{"formula": "Au3Co3Sn2", "sg": "Pm, No. 6", "case": "+2% uniaxial strain along [010], other dimensions held", "xc": "DFT-HSE06", "remark": "doubtful: the cells may be in different spin or electronic states, so their differences needn't come from the stated change", "density of states within about 0.4 eV of the Fermi energy [states/eV per atom]": 0.274, "largest local spin magnetic moment μ_spin [μB]": 1.927}
{"formula": "Sr2NiO2Br2", "sg": "I4/mmm", "case": "spins ferromagnetic", "xc": "DFT (LDA)", "density of states within about 0.4 eV of the Fermi energy [states/eV per atom]": 0.538, "near-E_F spin polarization [%]": -50.21, "largest local spin magnetic moment μ_spin [μB]": 0.567}
{"formula": "S6SeSn2Ta2Te", "sg": "Cm, No. 8", "xc": "DFT-HSE06", "density of states within about 0.4 eV of the Fermi energy [states/eV per atom]": 0.235}
{"formula": "C2Ga2MnV3", "sg": "P-3m1, No. 164", "case": "P-3m1 order with 0% unlike pairs", "xc": "optPBE-vdW", "density of states within about 0.4 eV of the Fermi energy [states/eV per atom]": 0.579, "near-E_F spin polarization [%]": -6.88, "largest local spin magnetic moment μ_spin [μB]": 2.275}